Computed values

compound; case; theory; remark; net atomic charge on the attacked B (Bader) [e]; Bader charge of the leaving nitrogen [e]; partial charge (Bader) on the molecule's N [e]; Bader charge on the transferred H atom [e]
H-containing amorphous SiBCN (8 at.% H, simulated as Si₂₈B₂₄N₅₄C₈H₁₀); reaction B-N + NH3 → B-NH2 + H-N of one molecule with one B-N bond, at one 1.46 Å bond picked for a low transition state, with the attacked B bonded to 1 N and 2 C, and the leaving N to 1 B and 2 Si at angles of 98° and 130° to the bond, in the product; r2SCAN+rVV10; "the glass is a bond-switching model; the attacked bond doesn't fully break"; 1.93; -2.04; -1.63; 0.49